DFT results

| Formula | Space group | Functional | ρ [g/cm3] | Energy above the convex hull of competing phases [meV atom⁻¹] | Cohesive energy [eV/atom] |
|---|---|---|---|---|---|
| P2O2F4 | P21/m | r²SCAN+rVV10 | 2.40 | 48 | 4.47 |
| BaPdS2 | Cmcm | r2SCAN meta-GGA | 4.94 | 6 | 4.44 |